At the r2SCAN level, a regular Si-Si bond near the interface of SiO2 on Si0.75Ge0.25(001) strained to Si (1.6 Å into the Si0.75Ge0.25 from interface 1, total charge 0, reaction: Si-Si + H2S → Si-SH + H-Si) (remark: one path at one site in one model; an end point may not be fully relaxed; the reactants have a lower arrangement; not checked against measurements) shows an energy of the initial state relative to the neutral site alone and H2S in the gas of 0.77 eV.

According to r2SCAN, a regular Hf–O bond near the m-HfO2(001)/a-SiO2 interface (0.3 Å into the monoclinic HfO2 from interface 1, total charge 0, reaction: Hf-O + H2S → Hf-SH + H-O) (remark: one path at one site in one model; not checked against measurements) has an energy of the initial state relative to the neutral site alone and H2S in the gas of 0.26 eV, an energy of the transition state relative to the neutral site alone and H2S in the gas of 0.95 eV and an energy of the final state relative to the neutral site alone and H2S in the gas of 0.48 eV.